Calculated properties

DD-PBE0 gives molecular H2 at an interstitial site in a-Ga-Zn-O (Ga:Zn atomic ratio 1:1) (mean for sites next to voids, Fermi energy at the conduction band edge, with respect to gaseous H2) (remark: a learned potential made the glass; not checked against measurements) a formation energy of intact H2 in charge state 0 of 0.21 eV.
r2SCAN-D4//ωB97X-D3(BJ) predicts that the reactant complex of the gas-phase insertion Ru(CH3)Cp(CO)2 + SiH2 → Ru(SiH2CH3)Cp(CO)2 (singlet) (remark: not checked against measurements) has a 298 K enthalpy referenced to the isolated reactants of -73.0 kJ mol⁻¹.
r2SCAN+rVV10 predicts that the band of the torsion of NH2 bonded to Mo (one mode per cell) at the reacting site after the step O-MoCl4* + NH3 → O-MoCl3(NH2)* + HCl (earlier: MoCl5 binds at O-H and loses Cl as HCl) on α-cristobalite SiO2(101) with 4.9 single silanols per nm² (1.6 nm² cell) (remark: not checked against measurements; the product may have lower forms) has an infrared band strength per cell for out-of-plane polarisation of 0.0 km/mol.
ωB97M-V//ωB97X-D3(BJ) predicts that gaseous Ta(NtBu)(NH2) (name: amido(tert-butylimido)tantalum) has a 2S+1 (ground state) of 1.
HSE predicts that interstitial H next to interstitial H in MgO (Fm-3m) (in its lowest form at each charge) (remark: the pair may not be bound; not checked against measurements) has a relaxation volume in charge state -2 with the Fermi level at the valence band maximum of 23.8 Å^3, a relaxation volume ΔV_rel of the -2 charge state, Fermi energy at the conduction band edge of 3.2 Å^3, a lowest (most negative or least positive) strain derivative of the formation energy among defect orientations, (001) biaxial tension, charge state -2, Fermi level at the valence band maximum of -404 meV/%, a biaxial strain coefficient of the defect formation energy ((001) plane, tensile positive), highest value over all orientations, charge state -2, Fermi energy at the valence-band edge of -305 meV/%, a strain derivative of the defect formation energy for uniaxial stress along [110] (tensile strain positive), charge state -2, E_F at the VBM, minimum over defect orientations of -196 meV/% and a maximum strain derivative of the defect formation energy over orientations, uniaxial tension along [110], charge state -2, Fermi level at the VBM of -145 meV/%.
r2SCAN+rVV10 predicts that the band of the bend of OH bonded to Si (one mode per cell) at the reacting site before the step O-H* + SiMe3(NMe2) → O-SiMe3* + HNMe2 on OH/H-terminated Si(100)-(2×1) (one of each per dimer, all OH on the same side of the dimer row) (simulation cell of 1.2 nm²) has a weight of the assigned motion in the band of 78 %.
HSE06 on r2SCAN geometries gives an In atom (bonded to 6 O at 2.12 to 2.28 Å) in amorphous In-Ga-Zn-O (In:Ga:Zn = 3:1:2) (no defects, quench #5) (remark: such values missed their lab check, which had only other elements; a learned potential made the glass) a ¹¹⁵In C_Q of -110 MHz.
transition-state theory on r2SCAN+rVV10 gives the reaction O-[C6H11]* + MoCl5 → O-MoCl4* + [C6H11]Cl at a full inhibitor layer of 3-hexyne (bound by hexyne + H* → C6H11*; 2.5 per nm²), less one molecule per cell, on a-HfO2 with a surface OH coverage of 6.7 per nm² (supercell area 1.19 nm², p_gas = 10 Pa) (remark: not checked against measurements; one patch of a glass that a learned potential made; with estimated vibrations) a log10 of the site-normalised net rate (s⁻¹) at 250 °C, parallel reactions not considered of -7.2, a log10 of the site-normalised net rate (s⁻¹) at 400 °C, parallel reactions not considered of -4.6 and a log10 of the site-normalised net rate (s⁻¹) at 550 °C, parallel reactions not considered of -4.1.
HSE06 on r2SCAN geometries gives an In atom (bonded to 5 O; 3.11 Å from the defect) at interstitial H (charge -1; as a hydroxyl; nearest metals Zn at 2.6 Å, In at 2.8 Å, In at 2.9 Å, In at 3.1 Å and In at 3.1 Å) in amorphous In-Ga-Zn-O (In:Ga:Zn = 5:1:3) (remark: such values missed their lab check, which had only other elements; a learned potential made the glass; metals trap two of the electrons, and in HSE06 such forms are almost never as stable as charge +1; includes a lasting rearrangement of the glass) a ¹¹⁵In C_Q of 403 MHz.
r2SCAN on HSE06 geometries gives Cl_C–V_Si in 4H-silicon carbide (4H polytype, charge +1, spin 1, on the hexagonal site of Si and the quasi-cubic site of C, about Cs symmetry, nucleus: Si with 4 C at 1.83 to 1.91 Å, 1.83 Å from the atom with the most spin, mean of 4 alike) a N↑ − N↓ in the atom's Voronoi cell of 0.007 electrons.
r2SCAN+rVV10//rev-vdW-DF2 gives the reaction Al(EtCp)I* → AlI* + (EtCp)* on Al/Ir-terminated IrAl(110) (remark: the same calculation in rev-vdW-DF2 missed its lab check) an activation energy (E_a) relative to the adsorbed reactant state of 0.38 eV.
B2GP-PLYP-D3(BJ)//ωB97X-D3(BJ) predicts that the gas-phase dissociative ionization e⁻ + C4F10 → n-C3F7 + CF3⁺ + 2 e⁻ (parent molecule: decafluorobutane) (remark: this method's mean absolute error is over its lab check's limit) has a thermochemical threshold E_th(0 K) of 12.79 eV.
rev-vdW-DF2 predicts that the surface step Al(Me-amd)(CH3)2(ads) → Al(Me-amd)(CH3)(ads) + CH3(ads) on the Al/Co termination of CoAl(110) (Me-amd: N,N'-dimethylacetamidinate) has a breaking Al-C bond distance at the TS of 3.37 angstrom, a magnitude of the TS imaginary frequency with the slab atoms held fixed of 142 cm⁻¹, a net Bader charge of the adsorbate at the transition state of -0.04 e and a ZPVE correction to the forward barrier height of -0.02 eV.
r²SCAN predicts that a P_O center in alpha-aluminum oxide (R-3c) (net spin moment: 1 μB for charge 0, 0 μB for charge -1) has a mass-weighted atomic displacement between the relaxed 0 and -1 charge states of 1.21 amu^½ Å and a largest single-atom relaxation between charge states 0 and -1 of 0.12 angstrom.
r²SCAN predicts that a Zn atom (bonded to 4 O; 2.82 Å from the defect) at an O vacancy (charge 0; the missing O was bonded to 1 In, 1 Ga and 1 Zn; nearest metals In at 1.4 Å, Ga at 1.6 Å, Zn at 2.3 Å, Zn at 2.8 Å and Zn at 3.0 Å) in glassy InGaZnO4 (remark: such values missed their lab check; a learned potential made the glass) has a ⁶⁷Zn quadrupole coupling constant (C_Q) of -14.1 MHz and an asymmetry parameter η of the electric field gradient tensor of 0.79.
rev-vdW-DF2 predicts that splitting of CH2C(C)C(CH2)O* into co-products CH2CO* and CH2CC* on the (10-11) face of ruthenium (remark: this method missed its lab check) has an activation energy (E_a) relative to the adsorbed reactant state of 0.70 eV.
r2SCAN+rVV10//rev-vdW-DF2 predicts that solid C6H16F4N2Si (SMILES C[N+]1(C)CC[N+](C)(C)[Si-2]1(F)(F)(F)F) (molecular crystal, space group P21, 2 formula units per primitive cell) (remark: the same calculation in rev-vdW-DF2 missed its lab check on differences between like compounds) has an E_sub (no ZPE or thermal corrections) of 137.2 kJ mol⁻¹ and an enthalpy of sublimation at 298 K of 130.6 kJ mol⁻¹.
rev-vdW-DF2 gives Ru(C6H6)(chd) adsorbed on Ru/Si-terminated CsCl-type RuSi(110) (chd: 1,3-cyclohexadiene) (remark: this method missed its lab check) an adsorption energy E_ads (negative = bound) of -0.84 eV and a formation energy referenced to solid Ru and gas-phase CH4 and H2 of 12.92 eV.
transition-state theory on rev-vdW-DF2//r2SCAN+rVV10 gives the reaction Ru(C6H6)(chd) → Ru(chd)* + C6H6* (Ru(C6H6)(chd) = (benzene)(1,3-cyclohexadiene)ruthenium) at a full inhibitor layer of aniline (bound by aniline → C6H6N* + ½ H2; 4.5 per nm²) on bare TiN(100) (1.78 nm² cell, gas at 10 Pa) (remark: not checked against measurements; a structure isn't fully relaxed; from a constrained structure, not a true saddle; the final products' energy is unknown; with estimated vibrations) a log10 of the site-normalised net rate (s⁻¹) at 150 °C, parallel reactions not considered of -75.5, a log10 of the site-normalised net rate (s⁻¹) at 250 °C, parallel reactions not considered of -61.3 and a log10 of the site-normalised net rate (s⁻¹) at 350 °C, parallel reactions not considered of -51.6.
ωB97M-V//ωB97X-D3(BJ) predicts that the gas-phase ligand exchange NbBr5 + AlH3 → NbHBr4 + AlH2Br (remark: not checked against measurements) has a relative enthalpy ΔH of the singlet TS in step 2 of 2 at 298 K (separated reactants as zero) of -112.4 kJ mol⁻¹.
scalar-relativistic CCSD(T) predicts that an isolated pair of neutral Br and Zr atoms (lowest electronic state found, head-on collision, by centre-of-mass energy) (remark: not checked against measurements; less sure, as one determinant describes the pair poorly) has a turning-point distance for a collision energy of 1 eV of 1.872 angstrom and a turning-point distance for a collision energy of 3 eV of 1.805 angstrom.
RPBE//rev-vdW-DF2 predicts that the decomposition of COOH* into CO2* and H* over Ni/Si-terminated NiSi(010) (lattice constants ordered b < a < c) (remark: not checked against measurements) has a ΔE_r (each adsorbed species calculated separately) of -0.55 eV.
HSE06-D3(BJ)//r2SCAN+rVV10 gives the reaction NH2* + H* → NH3(g) (recombinative desorption) at two neighbouring top atoms (Ga-NH2 and Ga-H) on otherwise hydrogen-covered In0.25Ga0.75N(0001) surface (θ_H = 0.75 ML, cell area 1.11 nm²) (remark: r2SCAN+rVV10 missed its lab check on barriers; one random arrangement of the alloy) an E_a of 1.44 eV, a backward barrier from the adsorbed products of 0.56 eV and an overall energy barrier including desorption (largest rise from any state to a later one) of 2.66 eV.
HSE06 on r2SCAN geometries predicts that a Zn atom (bonded to 4 O; to 5 O without the defect; 2.38 Å from the defect) at interstitial H (charge +1; as a hydroxyl; nearest metals Zn at 2.4 Å, In at 2.5 Å, Zn at 2.6 Å, In at 2.7 Å and Zn at 2.7 Å) in amorphous indium zinc oxide with an atomic In:Zn ratio of 1:1 (remark: such values missed their lab check; a learned potential made the glass; includes a lasting rearrangement of the glass) has a ⁶⁷Zn quadrupole coupling constant (C_Q) of 12.2 MHz.